Within DFT (r2SCAN), the Σ39 (752)[-111] symmetric tilt grain boundary in diamond-cubic Si is found to have a shortest distance between two silicon atoms of 2.29 Å.